Simulation summary

We ran r2SCAN on a Ga atom (neighbours O at 1.80, 1.81, 1.84 and 1.88 Å; nearest metal In at 2.99 Å; 2.21 Å from the defect) at an O vacancy (charge +2; the missing O was bonded to 3 In and 1 Ga; nearest metals In at 2.0 Å, Ga at 2.2 Å, In at 2.4 Å, In at 2.8 Å and Zn at 3.5 Å) in amorphous InGaZnO4 of low density (4.75 g/cm³) (remark: not checked against measurements; a learned potential made the glass; without the cell's charged background, about 0.2 eV higher per unit of positive charge; with the core hole its sign may differ) and found that its initial-state Ga 1s core-level binding energy shift relative to the Ga average in the defect-free film is -0.45 eV and its Ga 1s binding energy shift in the initial-state approximation, relative to the same atom without the defect is -0.47 eV.
We ran PBEsol ΔSCF on r2SCAN+rVV10 geometries on a C atom (bonded to 2 H, O and C; one of 5 alike) of intact adsorbed Nb(OEt)5 on α-cristobalite SiO2 (101) with silanol number α_OH = 4.9 nm⁻² (single silanols) (coverage 0.61 per nm²) (remark: its lab check passed, but had no case like this) and found that its BE(C 1s) relative to E_vac of the surface prior to adsorption (single-line experimental calibration) is 291.44 eV.
We ran ωB97M-V//r2SCAN+rVV10 on the reaction Si-H* + Si(nPr)(OMe)3 → Si-OMe* + SiH(nPr)(OMe)2 (Si(nPr)(OMe)3 = trimethoxy(propyl)silane) on Si(100)-(2×1) with H-Si-Si-H surface dimers (one H per dimer atom) (1.18 nm² cell) (remark: not checked against measurements) and found that its ΔE_rxn (separated reactants → adsorbed products) is -0.20 eV, its overall reaction energy, separated reactants to separated products is 0.32 eV and its energy of desorption of the volatile product is 0.52 eV.
We ran RPBE + transition-state theory with r2SCAN vibrations on MoAl5 (R-3c) (0.2 at.% excess Al) (remark: the same calculation in r2SCAN missed its lab check on diffusion in compounds; a lower path may exist) and found that its E_a of Mo net-transport diffusivity (not tracer) at 300 °C, ⊥ c is 3.82 eV, its log10 D of Mo (D in cm²/s, net transport, not tracer) at 100 °C, perpendicular to the c axis is -54.3, its log10 D of Mo (D in cm²/s, net transport, not tracer) at 300 °C, perpendicular to the c axis is -36.4 and its log10 D of Mo (D in cm²/s, net transport, not tracer) at 400 °C, perpendicular to the c axis is -31.4.
When an O atom (bonded to 4 In at 2.08 to 2.36 Å) in a-In2O3 (defect-free, quenched sample 2) is calculated with r2SCAN with semicore states (remark: such values missed their lab check; a learned potential made the glass), the C_Q (e²qQ/h) of ¹⁷O is 2.49 MHz.
When TaCl5 on the bare ruthenium (0001) surface (coverage 0.99 per nm², intact) is calculated with rev-vdW-DF2 (remark: the same calculation in r2SCAN+rVV10 missed its lab check), the energy of adsorption, negative when adsorption is favorable is -3.57 eV.
When an O vacancy holding one H (charge 0; with one electron trapped on metals) in amorphous multicomponent oxide with In, Ga and Zn cations in a mole ratio of 1:3:2 is calculated with LAK on r2SCAN geometries (remark: not checked against measurements; a learned potential made the glass; such forms are almost never the stable ones; some sites may ionize in a larger cell), the average overall EPR linewidth (standard deviation) from In, Ga and H hyperfine interactions for 18 sites is 139.3 mT, the second-moment width √M_2 of the whole EPR spectrum from In, Ga and H hyperfine couplings (lowest of 18 sites) is 47.9 mT, the highest root-mean-square width of the overall ESR hyperfine envelope from In, Ga and H nuclei among 18 sites is 487.0 mT and the 1σ scatter over 18 sites in the square root of the second central moment of the full ESR spectrum from In, Ga and H hyperfine splittings is 105.1 mT.
We ran PBEsol on HSE06 geometries on the model's only O atom bonded to two Si in the amorphous HfO2 in a stack of HfO2/SiO2 on Si(001) (model 2) (remark: atoms' shifts narrowly missed their lab check; one small model of the interface; includes this model's interface dipole) and found that its initial-state O 1s binding-energy shift (relative to the mean line inside the amorphous SiO2 on the channel's upper face) is -0.35 eV.
We ran binary-encounter-Bethe (BEB) theory on Hartree-Fock orbitals with an ωB97M-V threshold on gaseous ZrCl3(OMe) (name: trichloro(methoxo)zirconium) (remark: not checked against measurements; Hartree-Fock's electronic state may differ from DFT's) and found that its total electron ionization cross section at 12 eV is 0.0720 Å², its total electron ionization cross section at 15 eV is 1.50 Å², its total electron ionization cross section at 20 eV is 5.37 Å², its total electron ionization cross section at 30 eV is 10.7 Å², its total electron ionization cross section at 50 eV is 15.3 Å² and its total electron ionization cross section at 70 eV is 16.4 Å².
We ran harmonic transition-state theory on r2SCAN+rVV10//rev-vdW-DF2 on the loss of one H atom from adsorbed CH2CN to the Cu(111) surface, leaving CHCN* and H* (remark: the same calculation in rev-vdW-DF2 missed its lab check on barriers) and found that its log₁₀ of the forward rate constant k_f (s⁻¹) at 200 °C is 0.5, its log₁₀ of the forward rate constant k_f (s⁻¹) at 300 °C is 2.7, its log₁₀ of the forward rate constant k_f (s⁻¹) at 400 °C is 4.2 and its log10 of the site-normalized backward rate constant in s⁻¹ at unit coverages, 300 °C is 5.0.
When the reaction Ru(PhEt)(Et-chd) → Ru(PhEt)* + Et-chd* (Ru(PhEt)(Et-chd) = (1-ethyl-1,4-cyclohexadiene)(ethylbenzene)ruthenium) at a full inhibitor layer of bis(dimethylamino)dimethylsilane (bound by SiMe2(NMe2)2 → SiC4H12N* + C2H6N*; 1.1 per nm²), less one molecule per cell, on bare (100) face of TiN (1.78 nm² cell) is calculated with rev-vdW-DF2//r2SCAN+rVV10 (remark: not checked against measurements; from a constrained structure, not a true saddle; its electronic state is in doubt), the E_TS − E(separated reactants) is -0.25 eV, the reaction barrier from the adsorbed state is 0.73 eV and the TS energy on the inhibited surface relative to that on the uninhibited surface, each at its best site is -0.64 eV.
When Ru on Hf's site in monoclinic HfO2 (P21/c) (charge +2, spin 1, about C1 symmetry, nucleus: O with 1 Ru at 1.98 Å and 2 Hf at 2.11 Å, 1.98 Å from the atom with the most spin) is calculated with HSE06, the integrated p spin density inside the atomic PAW sphere is 0.028 electrons.
We ran rev-vdW-DF2 on the reaction Mo(N(CH3)2)4* → Mo(N(CH3)2)3* + N(CH3)2* on Mo(110) precovered with 1.7 N(CH3)2 per nm² (1.75 nm² cell) and found that its length of the breaking Mo-N bond in the transition state is 2.86 Å, its magnitude of the imaginary vibrational wavenumber at the saddle point, slab kept rigid is 64 cm^-1, its q_Bader(ads) at the TS is -1.01 e and its ZPVE correction to the forward barrier height is -0.02 eV.
We ran r2SCAN+rVV10 on a gain peak (mostly the bend of NH bonded to Al and N) in the infrared difference spectrum (after less before, reacting groups only, field normal to the surface, 20 cm-1 line width) of the step N2H4(g) → N2H3* + H* (at two bonded surface atoms (bare Al and bare N)) on clean AlN(10-10) (1.2 nm² cell) (remark: not checked against measurements; the product may have lower forms) and found that its gain in integrated IR intensity per cell, taken as that of one line of matching height is 1.9 km/mol.
We ran HSE06 (relaxed in HSE06) on vacant O site in amorphous In–Zn oxide (In:Zn = 1:1) (162-atom sample no. 7, Fermi level at the conduction band minimum, against ½O2) (remark: a learned potential made the glass; not checked against measurements) and found that its lowest defect formation energy over all sites, charge state +2 is 1.38 eV and its lowest defect formation energy over all sites, charge state 0 is 2.30 eV.
We ran r2SCAN on Al-doped, O-deficient tetragonal HfO2 (P42/nmc) with Al on 12.5% of cation sites and compensating vacancies on 3.12% of O sites (clamped to the polar phase's (111) plane at -2% biaxial strain, in its own lowest orientation, one quasi-random Hf28Al4O62 cell) (remark: not checked against measurements; the tetragonal cell is distorted, and is tetragonal only on average) and found that its mean optical dielectric constant is 4.46.